the first transition state in the aqueous oxidation of the Ge-Ge bond of Ge(OH)F2-GeH3 (a cluster model of germanium) by HO2⁻, 3 further explicit waters, etchant at 1 mol/L, multistep oxidation; at this point: Ge-O forms and Ge-Ge breaks / B3LYP-D4/C-PCM / Ge(central)–Ge(leaving) bond length 2.450 Å / absolute value of the imaginary frequency 48 cm-1
the intermediate in the aqueous oxidation of the Ge-Ge bond of GeH2(OH)-GeH3 (a cluster model of germanium) by peracetic acid with HF, 3 further explicit waters, etchant at 1 mol/L, its parts already together, multistep oxidation; at this point: adduct / B3LYP-D4/C-PCM / Ge(central)–Ge(leaving) bond length 2.436 Å